DFT results

(110)-oriented InP with a clean surface, etch step *InCl + HCl(g) → *InCl-Cl + H (on 1 P), where Cl is shared with In (HCl splitting its H-Cl bond; once the site has reacted with 1 HCl), 1.47 nm² surface cell
functional: r2SCAN+rVV10
remark: the saddle covers only a later part of the step
In-Cl separation at the saddle point (bond formed in the reaction): 2.75 angstrom
interatomic Cl-H distance in the activated complex (bond cleaved by the reaction): 3.11 angstrom
lower bound on the imaginary frequency of the transition state: 31 1/cm